First-principles data

TlCaTeI (space group R3m) was studied in HISS, where its calculated smallest direct gap equals 3.206 eV and its hole mass (harmonic mean over directions) equals 0.439 m_e. Mg_Na⁰ in kononovite (MgNaSO4F) (simulation box of 32 atoms) was studied in vdW-DF3-opt1, where its calculated widest gap near the Fermi level equals 5.210 eV and its calculated gap between filled and empty levels equals 0.000 eV. Cd_Zn in SnZnNb4C2 (space group P-6m2) (sublattice concentration 1/4) was studied in DFT-HSE06, where its density of states within about 0.4 eV of the Fermi level equals 0.377 states/eV per atom. Li_Mg (site 1 of 2) in YMg6Ca (space group P4/mmm) (sublattice concentration 1/24) was studied in WC, where its density of states within about 0.4 eV of the Fermi level equals 0.760 states/eV per atom. Within DFT-PBEsol, H_i⁰ in CuBa2TeO6 (space group I4/mmm) (simulation box of 30 atoms) is found to have a largest shift of a host atom of 0.363 Å. Within DFT-r2SCAN, Cd_In (site 2 of 5) in GaIn5P3As3 (space group Pm) (sublattice concentration 1/10) (remark: doubtful) is found to have a net spin moment of the cell of 0.393 μB and a largest spin moment on one atom of 0.067 μB. Within r2SCAN+D4, Sb_Si in orthorhombic Ba2SiO4 (sublattice concentration 1/4) is found to have a net spin moment of the cell of 1 μB and a largest spin moment on one atom of 0.228 μB. Within DFT-PBEsol, TlLu2F7(100) surface (space group Cmmm) (film thickness 10.3 Å) is found to have a calculated smallest direct gap of 5.378 eV. Within DFT-PBEsol, Co_In in chalcopyrite InAgS2 (sublattice concentration 1/8) (remark: doubtful: two programs disagree under PBEsol) is found to have a net spin moment of the cell of 2 μB. The (110) surface of Pd2AgSb (space group Fm-3m) (11.4 Å film) was studied in DFT-HSE06, where its calculated band gap equals 0.0 eV. The (100) surface of PbSnSe2 (space group P4/nmm) (4.4 Å film) was studied in DFT-HSE06, where its calculated band gap equals 1.9 eV. Sb_Sn (site 4 of 5) in Sn5S4Se6 (space group P3m1) (sublattice concentration 1/15) was studied in r2SCAN+rVV10 (remark: doubtful), where its net spin moment of the cell equals 0.000 μB and its largest spin moment on one atom equals 0.000 μB. AlGa4Pd3Y2 (space group P-4m2) was studied in DFT-r2SCAN, where its lattice constant a equals 4.119 Å and its lattice constant c equals 10.84 Å. Sn2HfIn4O12 (space group P1) was studied in WC (remark: doubtful: it includes the strain energy of another functional's geometry), where its formation energy equals -2.0 eV/atom. GaYIn (space group P-62m) was studied in DFT-r2SCAN, where its formation energy equals -0.6 eV/atom. Within DFT-PBEsol, a (111) film of YSn3 (about 11 Å thick, with Ga for the outermost Sn) is found to have a calculated band gap of 0.0 eV.